Calculated properties

C₆H₈I₄Hg₂N₂ in P-1, #2, at 8 GPa by r²SCAN+D4 => mean atomic volume 13.3 Å³/atom